TaNb2CN2 [C2/m], 12 GPa
functional: GGA-PBEsol
average volume per atom: 10.4 Å³ per atom

Ge5S2Se3 [Immm]
functional: GGA-PBE
average volume per atom: 21.9 Å³ per atom

LiIn3 [Pm-3m]
functional: r²SCAN
average volume per atom: 23.0 Å³ per atom

Hf4CN3 [I4/mmm], at 8 GPa
functional: r²SCAN
average volume per atom: 11.4 Å³ per atom